Formula & Space group & Case & Method & Remark & Result \\
\hline
uncovered GaAs(110) surface & - & reaction MoO2Cl2 → MoO2Cl* + Cl* (dissociative adsorption), lateral cell area of 1.35 nm² & rev-vdW-DF2//r²SCAN+rVV10 & r2SCAN+rVV10 missed its lab check on barriers & energy barrier measured from the adsorbed state 0.27 eV; E$_{TS}$ − E(separated reactants) -0.93 eV; energy barrier of the reverse step 0.58 eV \\
amorphous In-Zn oxide (In:Zn = 1:2) & - & O atom (bonded to 1 In and 3 Zn; 3.72 Å from the defect) at an O vacancy (charge 0; the missing O was bonded to 3 In and 1 Zn; nearest metals In at 1.2 Å, Zn at 2.1 Å, In at 2.3 Å, In at 3.1 Å and In at 3.2 Å) & r2SCAN & such values missed their lab check; a learned potential made the glass; the structure isn't a minimum in HSE06; the sign means little, as η is near 1 & ¹⁷O quadrupole coupling C_Q (eQV_zz/h) 1.93 MHz; quadrupole asymmetry parameter η 0.96 \\
SiMe3(NMe2) adsorbed on α-cristobalite SiO2(101) with 4.9 Si-CH3 per nm² & - & adsorbed without dissociation, 0.61/nm² & ωB97M-V//r²SCAN+rVV10 & not checked against measurements & E$_{slab}$+ads − E$_{slab}$ − E$_{ads}$,free -0.49 eV \\
orthorhombic Ni$_{5}$Al$_{3}$ & Cmmm & with lattice parameters ordered a < b & r²SCAN + spin-orbit coupling & not checked against measurements & G/A (ballistic) across (001) 0.651 ×10¹⁵ S/m²; G/A (ballistic) across (100) 0.663 ×10¹⁵ S/m²; G/A (ballistic) across (010) 0.450 ×10¹⁵ S/m²; G/A (ballistic) across (110) 0.580 ×10¹⁵ S/m²; G/A (ballistic) across (101) 0.641 ×10¹⁵ S/m²; G/A (ballistic) across (011) 0.622 ×10¹⁵ S/m² \\
Si(100)(2×1)-H (one H atop each dimer atom) with 5.1 I per nm² substituted for H & - & reaction H(surface) + HI(g) → I(surface) + H2(g), A = 1.18 nm² per surface cell & r²SCAN+rVV10 & this method missed its lab check on metals & mean energy of reaction for building up this coverage from zero -0.89 eV; average ΔE of reaction over the coverage range from 3.4 per nm² to the present coverage -0.75 eV \\
monoclinic (P21/c) Hf0.75Zr0.25O2 with Al on 12.5% of the cation sites and compensating vacancies on 3.12% of the O sites & - & stress-free, one quasi-random Hf21Zr7Al4O62 cell & r²SCAN+rVV10 & not checked against measurements & calculated electronic band gap (counting any defect levels) 4.37 eV \\
two-terminal structure with fcc Cu(111) leads joined by a bcc Mo(110) film of 4 atomic layers & - & stacking sequence from the bottom, 10:8:10 surface-cell match, coherency strain at most 1.1%, relative azimuthal rotation of close-packed rows between neighbours 6° then 6°, untwinned leads of identical orientation & LAK + Landauer transport & the same calculation in r2SCAN missed its lab check on sharp joins of pure metals; an idealized interface & AR 1.55 fΩ m²; average reflection probability R 63.2 %; Landauer conductance per unit cross-sectional area 0.4087 ×10¹⁵ S/m² \\
gas-phase dissociative ionization e⁻ + SiF3(dmp) → SiF2(dmp) + F⁺ + 2 e⁻ & - & dmp: 3-dimethylaminopropyl & ωB97M-V//ωB97X-D3(BJ) & not checked against measurements & thermochemical onset at 0 K 24.34 eV \\
gaseous PtBr3⁺ & - & cation of: platinum tribromide & ωB97M-V//ωB97X-D3(BJ) & - & ground-state multiplicity 1 \\
an adlayer of atomic O on Al-terminated γ-TiAl(110) & - & 1.37 nm² cell & rev-vdW-DF2 & not checked against measurements & mean energy of formation per adsorbate from O$_{2}$(g) at 0.7 per nm² -4.49 eV \\
borophosphosilicate glass with a 3:2:14 molar ratio of boron to phosphorus to silicon (model composition Si$_{28}$B$_{6}$P$_{4}$O$_{75}$) & - & reaction P=O + HF → P(F)-OH of one molecule with one P=O bond, single site picked for low TS energy, d(P=O) = 1.45 Å, attacked P coordination 4 O, double-bond O coordination 1 P & r²SCAN+rVV10 & this method missed its lab check on reaction energies; the glass is a bond-switching model & ΔE$_{r}$ with respect to the isolated gas molecule and the empty glass host (exothermic if < 0) -0.03 eV \\
bare Mo(110) slab & - & C atom (bonded to H and 2 C; one of 2 alike) of intact adsorbed MgCp2, surface coverage 0.89 nm⁻² & PBEsol ΔSCF on r²SCAN+rVV10 geometries & not checked against measurements; partly dissociated, with a bond stretched by over 18% & core-level C 1s binding-energy shift (relative to C bonded to H, 2 C and Mg in gaseous MgCp2, after adding the adsorbate-free surface's work function) -0.99 eV \\
monoclinic ZrO2 & P21/c & Ru migration by the interstitial mechanism, path: the lowest for long-range travel along one line, charge +4 & PBEsol & a rival form or path lies close; not checked against measurements & volume of migration, defined as +∂E$_{m}$/∂p 5.6 Å^3 \\
a-Al$_{2}$O$_{3}$ with an OH site density of 7.2 sites/nm² & - & reaction Mo(CO)6 → Mo(CO)5* + CO at a full inhibitor layer of butyltrihydroxysilane (bound by Si(nBu)(OH)3 + OH* → SiC4H11O3* + H2O; 3.6 per nm²), slab cell with a surface area of 1.11 nm² & optB88-vdW//r²SCAN+rVV10 & not checked against measurements; a higher saddle may lie on the way; an unconfirmed saddle; one patch of a glass that a learned potential made; the slab has a lower form & energy of the transition state with respect to the separated reactants 1.39 eV \\
Pt(111) (clean surface) & - & reaction Mo(cht)(CO)3 → C10H7MoO3* + H* (by C-H scission; Mo(cht)(CO)3 = tricarbonyl(cycloheptatriene)molybdenum), slab cell with a surface area of 1.07 nm² & r²SCAN+rVV10 & this method missed its lab check on barriers; crowded by its periodic images; its electronic state is in doubt & energy of the transition state with respect to the separated reactants -3.23 eV \\
a-Si$_{3}$N$_{4}$ with an areal density of 4.3 per nm² for NH$_{2}$ and 4.3 per nm² for NH & - & reaction OctSH → C8H17S* + H* (by S-H scission, opening one of the surface's Si-N bonds; OctSH = 1-octanethiol), slab cell with a surface area of 2.33 nm² & ωB97M-V//r²SCAN+rVV10 & not checked against measurements; its edge-sharing tetrahedra may be unusually reactive; one patch of a glass that a learned potential made; the slab has a lower form & reaction energy before product desorption, relative to the separated reactants -0.67 eV \\
calcium and tantalum co-doped zinc blende GaN, 25 at.% Ca and 12.5 at.% Ta on the cation sublattice & - & 0 GPa, Ga$_{30}$Ca$_{12}$Ta$_{6}$N$_{48}$ quasirandom supercell, single configuration & r²SCAN+rVV10 & not checked against measurements & unit-cell edge length a 4.712 angstrom \\
orthorhombic HfO$_{2}$ (hafnium(IV) oxide) & Pca2$_{1}$ & F substitutional on O, charge 0, spin 1/2, on the O site with 3 Hf at a mean 2.10 Å, about C1 symmetry, nucleus: Hf with 6 O at 2.06 to 2.38 Å and 1 F at 2.19 Å, with the most spin & HSE06 & hardly checked against measurements for such a metal; this charge is never the stable one; the electron may be partly the host's own; the orbital term is left out, and may be large; the isotropic part lacks core polarization & smallest-magnitude principal value of the ¹⁷⁷Hf hyperfine tensor 3.08 MHz; ¹⁷⁷Hf HFC principal value A$_{ii}$ (second largest in magnitude) -12.0 MHz; ¹⁷⁷Hf HFC principal value A$_{ii}$ (greatest in magnitude) -21.4 MHz \\
hexagonal YPt$_{2}$B & P6$_{2}$22 & r2SCAN-relaxed structure & r2SCAN & - & average Fermi velocity 3.35 ×10⁵ m/s \\
β-gallium sesquioxide & - & S substitutional on O, minimum-energy configuration at every charge state & HSE06 & not checked against measurements & P$_{min}$ (q = 0), lowest principal value of the elastic dipole tensor P$_{ij}$ (P > 0 for expansion) 9.6 eV; middle principal value of the elastic dipole tensor P$_{ij}$ at q = 0 (positive = expands the crystal) 12.2 eV; largest eigenvalue of the defect force-dipole tensor at charge 0 (positive when the defect expands the lattice) 17.4 eV \\
ScAl7N8 & Cm & Ge on Al's site, an ordered alloy, on the 2a site with 4 N neighbours at a mean 1.91 Å & r2SCAN & this charge state isn't settled & Bader charge on Ge for defect charge state q = +1 2.03 e; Bader charge on Ge for defect charge state q = -1 0.99 e; Bader charge on Ge for defect charge state q = -2 0.47 e \\
inward diffusion of O at the ferromagnetic Ni(111) surface & - & O areal density 2.1 nm⁻², from the energetically preferred site in the top 2.15 Å to that 2.15–4.3 Å below the surface & RPBE on rescaled rev-vdW-DF2 geometries & - & overall energy barrier without zero-point correction 1.56 eV \\
the gas-phase dissociative electron attachment e⁻ + ReOF2 → ReOF⁻ + F & - & - & PBE0-D3(BJ)//ωB97X-D3(BJ) & not checked against measurements & thermochemical onset at 0 K 3.25 eV \\
Si2ON2 & Cmc21 & interstitial K & r2SCAN & this charge state isn't settled; may be far off, from a poor partition & Bader charge on K for defect charge state q = -1 0.77 e; Bader charge on K for defect charge state q = -2 0.79 e \\